First-principles data

Cr3Fe3GeAs2 [P-62m], (10-10) surface, 20.4 Å film | PET-OMat-S (machine-learned potential) | surface energy: 1.65 J/m²
Sc2ZrAl5 [I4/mmm], (100) surface, 10.2 Å film | GGA-PBEsol | surface energy: 1.49 J/m²
tetragonal Mg-Pt-Sn compound Mg2PtSn [P4/mmm], (110) facet, film thickness 6.6 Å | vdW-DF2 | surface energy: 0.64 J/m²
hexagonal Y-Hg compound YHg3 [P6_3/mmc], (10-10) facet, film thickness 11.3 Å | PET-OMAD-S (machine-learned potential) | surface energy: 0.83 J/m²
delafossite ScCuO2 [R-3m], (11-20) surface, 8.0 Å film | rigid-ion Morse (force field) | surface energy: 1.19 J/m²
Ni3Au2CuSn6 [P-31m], (10-10) surface, 6.1 Å film | HSE06 (remark: doubtful: it includes the strain energy of another functional's geometry) | surface energy: 0.99 J/m²
monoclinic strontium nickel tin nitride (Sr2Ni2Sn2N) [C2/m], (010) facet, film thickness 10.4 Å | vdW-DF3-opt1 (remark: doubtful: it includes the strain energy of another functional's geometry) | surface energy: 1.12 J/m²
tetragonal Mg-La-Pd compound Mg2LaPd2 [I4/mmm], (100) facet, film thickness 8.2 Å | r²SCAN | surface energy: 1.03 J/m²
monoclinic chromium hafnium carbide (Cr2Hf2C3) [C2/m], (001) facet, film thickness 9.7 Å | r²SCAN (remark: doubtful) | surface energy: 1.80 J/m²
orthorhombic ytterbium nickel carbide (YbNiC2) [Amm2], (010) facet, film thickness 4.5 Å | LDA (remark: doubtful: it includes the strain energy of another functional's geometry) | surface energy: 2.37 J/m²
orthorhombic Ca-Mg-Rh compound CaMg2Rh [Pnma], (010) facet, film thickness 3.9 Å | optPBE-vdW (remark: doubtful: it includes the strain energy of another functional's geometry) | surface energy: 0.84 J/m²
tetragonal Ti-Ru-Cu compound Ti5Ru4Cu [P4/m], (110) facet, film thickness 14.4 Å | GGA-PBEsol (remark: doubtful: the cells may differ in a second way, such as a distortion that only some of them made, so their differences needn't come from the stated change) | surface energy: 2.99 J/m²
InGa4P2As3 [I-4m2], (100) surface, 4.0 Å film | GGA-PBEsol | surface energy: 0.59 J/m²
tetragonal WGe2 (tungsten digermanide) [I4/mmm], (101) facet, film thickness 9.2 Å | GGA-PBEsol | surface energy: 1.72 J/m²
LaLu2AlO6 [Pmn21], (110) surface, 9.3 Å film | HISS (remark: doubtful: it includes the strain energy of another functional's geometry) | surface energy: 0.70 J/m²
tetragonal Rh-Co-Ni-Al compound RhCoNiAl3 [P4mm], (110) facet, film thickness 4.1 Å | r²SCAN (remark: doubtful: it includes the strain energy of another functional's geometry) | surface energy: 2.08 J/m²
Sc2Pt2In [P4/mbm], (100) surface, 11.3 Å film | BEEF-vdW (remark: doubtful: it includes the strain energy of another functional's geometry) | surface energy: 1.42 J/m²
orthorhombic Hg3STe2 [Cmc2_1], (100) facet, film thickness 13.4 Å | Stillinger-Weber (force field) | surface energy: 0.45 J/m²
Ti3MoRh2 [P-3m1], (10-10) surface, 7.5 Å film | GGA-PBEsol | surface energy: 2.78 J/m²
orthorhombic AgPS [Pnma], (100) facet, film thickness 11.8 Å | GGA-PBEsol | surface energy: 0.29 J/m²
orthorhombic Ni-Ag-In compound NiAgIn2 [Imm2], (010) facet, film thickness 4.3 Å | HSE06 (remark: doubtful: it includes the strain energy of another functional's geometry) | surface energy: 0.85 J/m²
trigonal magnesium boride (Mg2B) [P-3m1], (11-20) facet, film thickness 6.3 Å | rVV10 (remark: doubtful: it includes the strain energy of another functional's geometry) | surface energy: 1.17 J/m²
CaPtZnAl2 [I4mm], (100) surface, 12.4 Å film | SevenNet-l3i5 (machine-learned potential) | surface energy: 0.94 J/m²
tetragonal V-Al compound V5Al3 [I-4m2], (100) facet, film thickness 3.7 Å | HSE06 (remark: doubtful: it includes the strain energy of another functional's geometry) | surface energy: 2.38 J/m²